formula	symmetry	theory	result
Rb4HgCl6	R-3c	r2SCAN+rVV10	formation energy from the elements -1.93 eV atom⁻¹
C₂H₈AgAsF₆N₂	Pnma	r2SCAN+rVV10	energy above the hull (EAH) 149 meV atom⁻¹; E_coh per atom 3.80 eV atom⁻¹; ρ_calc 2.91 g/cc
CuLaSi₃	I4mm	r2SCAN	formation energy from the elements -0.42 eV atom⁻¹
AuAgPt₆B₂	P6/mmm	r2SCAN	width of the photon-energy range with hyperbolic dispersion 0.00 eV; average interband ε₂ between 800 and 2500 nm 36
Ag₂TlCsCl₄	I222	r2SCAN+rVV10	Cs 5p electron count per atom (filled states) 6.0; occupied Cs 5p band centre relative to the VBM -7.13 eV; Tl 6s electron count per atom (filled states) 1.9; occupied Tl 6s band centre relative to the VBM -3.94 eV; Tl 6p electron count per atom (filled states) 0.8; Ag 4d electron count per atom (filled states) 9.8
AmAl₃EuO₇	Cmm2	r2SCAN	total DOS at the Fermi energy calculated with SOC 0.90 per eV per atom
Ru₂FeMn	P4/mmm	r2SCAN	calculated energy gap 0.00 eV
Ga₂Co₆Zr₃	Im3̄m	r2SCAN	Zr-4d N(EF) per eV per Zr atom 0.78; Co-3d N(EF) per eV per Co atom 0.95; Ga-4s N(EF) per eV per Ga atom 0.011; Ga-4p N(EF) per eV per Ga atom 0.45
Cu₂Ir₃Y	P6/mmm	r2SCAN	unscreened Drude plasma frequency ħω_p 3.37 eV; smallest principal value of unscreened ħω_p 3.18 eV; lowest volume plasmon energy Ep 14.23 eV; −ε′/ε″ (633 nm) 0.49; absorptance averaged over the solar spectrum in the opaque limit 33 %; fraction of daylight transmitted by a 10-nm-thick film 19 %
Al₂PdNi	P4/mmm	r2SCAN	formation energy from the elements -0.77 eV atom⁻¹
yttrium monobromide	R3̄m	r2SCAN+rVV10	energy separation to the next valence band of the same spin 1.92 eV
SrHfSi2O7	P21/c	r2SCAN	elastic stiffness constant C11 214 GPa; elastic stiffness constant C12 67.6 GPa; elastic stiffness constant C13 73.4 GPa; elastic stiffness constant C22 145 GPa; elastic stiffness constant C23 90.0 GPa; elastic stiffness constant C33 190 GPa